Simulation summary

## monoclinic ZrO2, H_{i}-Ta_{Zr}, charge +1, spin 1/2, about C1 symmetry, nucleus: Ta with 7 O at 2.06 to 2.20 Å and 1 H at 2.36 Å, part of the defect and with the most spin
PBEsol on HSE06 geometries results
remark: transition-metal guests' couplings missed their lab check; this charge is never the stable one; the orbital term is left out, and may be large; the isotropic part lacks core polarization
A_dip(¹⁸¹Ta) (A∥ = A_iso + 2A_dip): -52.4 MHz

## HfZrO4 (#7), Ta_{Hf}-Mg_{Hf}, polar orthorhombic phase, Hf and Zr in alternate (001) planes, charge 0, spin 1/2, about C1 symmetry, nucleus: Ta with 7 O at 1.87 to 2.26 Å, part of the defect, 3.76 Å from the atom with the most spin
DD-PBE0 on HSE06 geometries results
remark: transition-metal guests' couplings missed their lab check; the isotropic part lacks core polarization
A_dip(¹⁸¹Ta) (A∥ = A_iso + 2A_dip): -0.28 MHz

## HfO2 (Pca21), Ta on Hf's site next to Y on Hf's site, charge +1, spin 1/2, about C1 symmetry, nucleus: Ta with 7 O at 1.92 to 2.25 Å, part of the defect, 4.84 Å from the atom with the most spin
PBEsol on HSE06 geometries results
remark: transition-metal guests' couplings missed their lab check; the electron may be partly the host's own; the isotropic part lacks core polarization
A_dip(¹⁸¹Ta) (A∥ = A_iso + 2A_dip): 0.23 MHz